Simulation summary

Formula, Symmetry, System, Method, Remark, Result, experimental value
Cs2MnTe2, Ibam, uniaxial strain ε = -3% along [010], DFT-LDA, -, calculated VBM–CBM gap 1.14 eV, -
SnZnTe2, I4/mcm, -, DFT-LDA, -, average volume per atom 25.3 Å3/atom, -
Nb2NPO, P2/m, -, DFT (PBE), -, average volume per atom 17.9 Å3/atom, -
Ge3As4, P63/m, -, DFT (PBE), -, average volume per atom 27.8 Å3/atom, -
alpha-NaVO3, C2/c, +1% biaxial strain in the (001) plane, DFT (PBE), -, largest Na–ligand distance in the first coordination shell 2.712 angstrom; perpendicular strain ε⊥ along the (001) normal -0.458 %, -
SiC4, R3m, (0001) in-plane biaxial strain of +2%, MEAM (force field), -, average volume per atom 7.4 Å3/atom, -
MgZn2O3, P3m1, -, MACE-MPA-0 (machine-learned potential), -, average volume per atom 12.3 Å3/atom, -
NbO, Pm-3m, "ε_biax = +2% in the (001) plane, all other strains zero", DFT (r2SCAN), -, density of states N(E) averaged over approximately EF ± 0.2 eV 0.352 states/eV per atom; energy relative to the unstrained structure 19.45 meV/atom; average in-plane stress (σxx + σyy)/2 (tensile > 0) 11.84 GPa, -
GeSSe, P2_1/m, -, DFT (PBEsol), doubtful, density of states N(E) averaged over approximately EF ± 0.2 eV 0.134 states/eV per atom, -
La2CdSnO6, P2_1/c, under +2.4% shear between [100] and [010], DFT (PBEsol), -, calculated VBM–CBM gap 1.32 eV, -
KNaTaNbO6, Pmmm, "-2.4% biaxial strain in the (100) plane, other dimensions held", DFT (PBEsol), -, energy relative to the unstrained structure 26.22 meV/atom; average in-plane stress (σxx + σyy)/2 (tensile > 0) -14.51 GPa, -
InPO4, Pnma, uniaxial strain ε = -1.2% along [010], SCAN, -, calculated VBM–CBM gap 3.68 eV, "unstrained InPO4 (orthorhombic, Cmcm): band gap 4.5 eV"
Cs2PbSe3, C2/m, P = 1.5 GPa, DFT (PBEsol), -, hole effective mass (harmonic mean over directions) 0.672 m₀, -
Pb3ZrTi2Se9, P-3m1, -, MACE-MPA-0 (machine-learned potential), -, lowest zone-center optical phonon frequency (negative if imaginary) -87.03 cm⁻¹, -
Ga4O, P-43m, -, rev-vdW-DF2, -, average volume per atom 17.9 Å3/atom, -
NaBr2F, P4/mmm, -, r²SCAN+D4, -, calculated smallest valence-to-conduction band gap at the same k-point 1.021 eV, -
SnZnO2, P4mm, -, DFT (r2SCAN), -, density of states N(E) averaged over approximately EF ± 0.4 eV 0.117 states/eV per atom, -
NbSi4C5, I-4m2, -, PET-OMat-S (machine-learned potential), -, heat of formation -0.07 eV per atom, -
PtTa4C4Sn, P3m1, P = 3 GPa, DFT (PBEsol), -, relative volume variation -1.625 %, -
SiO2, Fd-3m, uniaxial strain ε = +2.4% along [001], non-SCC DFTB (tight binding), -, energy relative to the unstrained structure 2.565 meV/atom; applied uniaxial stress (σ > 0 for tension) 2.176 GPa, -
Cs2Co2Ga2O7, C2/m, -, PBE+U, -, a-axis length 10.43 angstrom; b lattice parameter 6.033 angstrom; unit-cell edge length c 9.688 angstrom; β angle of the conventional unit cell 90.10 deg, -
HfTaGe2Si2, C2, -, MACE-MPA-0 (machine-learned potential), without LO-TO splitting, highest-frequency Γ mode without LO–TO splitting 308 cm⁻¹, -
TiVGe2Si2, F222, "ε = +1.6% along [100], all other strain components zero", DFT-LDA, -, density of states N(E) averaged over approximately EF ± 0.2 eV 0.382 states/eV per atom, -
Co3Cu, P-6m2, -, PET-OMat-S (machine-learned potential), -, VRH shear modulus G 76.20 GPa; VRH Young's modulus 199.2 GPa; elastic tensor component C11 294.5 GPa; elastic tensor component C12 138.8 GPa; elastic tensor component C13 91.95 GPa; elastic tensor component C33 313.1 GPa, -